DFT results

[PBE0-D3(BJ)/SMD//B3LYP-D4] reaction of Si(NH2)3(NHSi(OH)3) with HF in water to yield Si(NH2)4 and SiF(OH)3, 1 M undissociated species in pure water, implicit solvent only (remark: checked against only a few measurements; the continuum hydrates HF too weakly): free energy of reaction ΔG_r (T = 25 °C) = -58.0 kJ/mol
[PBEsol] a single Ni adatom on Ag(111) under 1.5% of biaxial compression (remark: not checked against measurements): hopping diffusion barrier E_hop along the lowest-barrier direction = 0.068 eV